r²SCAN gives scheelite-type barium molybdate(VI) in I4₁/a a thermal pressure coefficient along the a axis at 300 K of 1.9 MPa/K, a thermal pressure coefficient along the b axis at 300 K of 1.9 MPa/K and a c-axis thermal pressure coefficient at 300 K of 2.5 MPa/K.

r²SCAN gives Ta₇GdO₁₉ in P6̄c2 a thermal pressure coefficient along the a axis at 300 K of 4.4 MPa/K, a thermal pressure coefficient along the b axis at 300 K of 4.4 MPa/K and a c-axis thermal pressure coefficient at 300 K of 1.7 MPa/K.

r²SCAN gives ZrTiN2 in P4/mmm a thermal pressure coefficient along the a axis at 300 K of 6.8 MPa/K, a thermal pressure coefficient along the b axis at 300 K of 6.8 MPa/K and a c-axis thermal pressure coefficient at 300 K of 6.2 MPa/K.

r²SCAN predicts that D022 tantalum trialuminide has a thermal pressure coefficient along the a axis at 300 K of 3.4 MPa/K, a thermal pressure coefficient along the b axis at 300 K of 3.4 MPa/K and a c-axis thermal pressure coefficient at 300 K of 4.0 MPa/K.

r²SCAN predicts that pekovite (SrSi₂B₂O₈) has a thermal pressure coefficient along the a axis at 300 K of 1.3 MPa/K, a thermal pressure coefficient along the b axis at 300 K of 1.8 MPa/K and a c-axis thermal pressure coefficient at 300 K of 1.1 MPa/K.

r²SCAN predicts that V₅Sb₄ in I4/m has a thermal pressure coefficient along the a axis at 300 K of 1.8 MPa/K, a thermal pressure coefficient along the b axis at 300 K of 1.8 MPa/K and a c-axis thermal pressure coefficient at 300 K of 2.6 MPa/K.

r²SCAN gives chalcopyrite MgSiP2 in I-42d a thermal pressure coefficient along the a axis at 300 K of 1.2 MPa/K, a thermal pressure coefficient along the b axis at 300 K of 1.2 MPa/K and a c-axis thermal pressure coefficient at 300 K of 0.61 MPa/K.

r2SCAN+rVV10 predicts that α-molybdenum(IV) telluride has a thermal pressure coefficient along the a axis at 300 K of 1.3 MPa/K, a thermal pressure coefficient along the b axis at 300 K of 1.3 MPa/K and a c-axis thermal pressure coefficient at 300 K of 0.61 MPa/K.

r²SCAN predicts that perovskite gadolinium scandium oxide has a thermal pressure coefficient along the a axis at 300 K of 4.0 MPa/K, a thermal pressure coefficient along the b axis at 300 K of 3.3 MPa/K and a c-axis thermal pressure coefficient at 300 K of 4.7 MPa/K.

r²SCAN predicts that Sn₃Fe₂Mn in Cmmm has a thermal pressure coefficient along the a axis at 300 K of 3.9 MPa/K, a thermal pressure coefficient along the b axis at 300 K of 3.8 MPa/K and a c-axis thermal pressure coefficient at 300 K of 3.5 MPa/K.

r²SCAN predicts that IrSr₄O₆ in R3̄c has a thermal pressure coefficient along the a axis at 300 K of 3.7 MPa/K, a thermal pressure coefficient along the b axis at 300 K of 3.7 MPa/K and a c-axis thermal pressure coefficient at 300 K of 4.4 MPa/K.

r²SCAN predicts that AISe in R3̄m has a thermal pressure coefficient along the a axis at 300 K of 4.3 MPa/K, a thermal pressure coefficient along the b axis at 300 K of 4.3 MPa/K and a c-axis thermal pressure coefficient at 300 K of 4.7 MPa/K.